Compound  Case  Functional  Remark  Isotropic ¹³⁹La hyperfine coupling a [MHz]  Axial ¹³⁹La hyperfine coupling b (A∥ = a + 2b) [MHz]
hexagonal lanthana  Y–Y defect pair (Y_La–Y_La), charge +1, spin 1/2, about Cs symmetry, nucleus: La with 7 O at 2.36 to 2.69 Å, 2.64 Å from the atom with the most spin  DFT-HSE06  the isotropic part lacks core polarization  -15.0  -1.12